Calculated properties

1. Ca2IrRhO6 [C2/m, monoclinic]: hybrid DFT (HSE06) largest local magnetic moment (spin contribution) 0.820 Bohr magnetons
2. Li2MgIrO4 [P2/m, monoclinic]: hybrid DFT (HSE06) largest local magnetic moment (spin contribution) 0.692 Bohr magnetons
3. LiTbSe2 [R-3m, rhombohedral], (11-20)-oriented surface, d_slab = 6.0 Å: DFT (r2SCAN) largest local magnetic moment (spin contribution) 5.942 Bohr magnetons
4. half-Heusler ErNiSb [F-43m, cubic]: hybrid DFT (HSE06) largest local magnetic moment (spin contribution) 3.016 Bohr magnetons
5. SrMnF5 [C2/c]: AK13 (remark: not the ground state) largest local magnetic moment (spin contribution) 3.828 Bohr magnetons
6. PrAlH6 [R-3m], (11-20) surface, 9.4 Å film: DFT (r2SCAN) largest local magnetic moment (spin contribution) 1.843 Bohr magnetons
7. CuSiO3 (copper metasilicate) [Pmma, orthorhombic]: rVV10 (remark: not the ground state) largest local magnetic moment (spin contribution) 0.665 Bohr magnetons
8. CrAl [Pnma, orthorhombic], (010)-oriented surface, d_slab = 4.1 Å: DFT (r2SCAN) largest local magnetic moment (spin contribution) 1.213 Bohr magnetons
9. RuAgF6 [R-3, rhombohedral]: SCAN largest local magnetic moment (spin contribution) 2.058 Bohr magnetons
10. K2CdAsH [P21/m, monoclinic], neutral H vacancy, calculated in a cell of 30 atoms: DFT (r2SCAN) (remark: doubtful: the result may have an error that comes from the set-up or the analysis) largest local magnetic moment (spin contribution) 0.087 Bohr magnetons
11. ScAlO3 perovskite [Pnma], Ta substituting for Al, 1 in 8: optB88-vdW (remark: doubtful: differences from other cells or methods may come from unequal k-meshes, smearings or other settings) largest local magnetic moment (spin contribution) 0.902 Bohr magnetons
12. PbMn2Cl6 [P-31m, trigonal]: HISS largest local magnetic moment (spin contribution) 4.646 Bohr magnetons